Computed values

At the HISS level, a slab cut parallel to the (11-20) plane of Rb$_2$K$_2$BeAs$_2$ (about 8 Å thick (on the ordered crystal's own axes), with Fe for the outermost Be) shows an E$_{vac}$ − E$_{CBM}$ of 2.12 eV.
According to GGA-PBEsol, a neutral missing Si atom (site 2 of 4) in Sn$_2$Si$_2$Ge$_3$ (P1) (42-atom cell, from the pure elements) (remark: doubtful) has an energy of formation of 1.24 eV.